PBEsol+D3 run on Zn₃SnSi₂O₉ in #5 (remark: doubtful: it includes the strain energy of another functional's geometry) finished: mixing energy relative to ZnSiO₃ and ZnSnO₃ in the Amm2 structure = -5.728 meV per atom